Task: estimate the r2SCAN+rVV10 result for the reaction [C4H9O3P]H* + HfCl4 → [C4H9O3P]HfCl3* + HCl at a full inhibitor layer of butylphosphonic acid (bound by BuPO3H2 + OH* → PC4H10O3* + H2O; 5.4 per nm²), less one molecule per cell, on amorphous Al$_{2}$O$_{3}$ with 7.2 OH per 100 Å² of surface (1.11 nm² cell) (remark: not checked against measurements; one patch of a glass that a learned potential made; the reference layer relaxed to a lower form; the slab has a lower form).
Answer: transition-state energy (relative to the separated reactants) -0.18 eV and activation barrier (from the adsorbed state) 0.68 eV

Task: estimate the ωB97M-V//ωB97X-D3(BJ) result for H⁺ elimination from GeH$_{2}$(SiH$_{3}$)⁺ in vacuum to yield GeH(SiH$_{3}$) (remark: not checked against measurements).
Answer: dissociation energy at 0 K 8.53 eV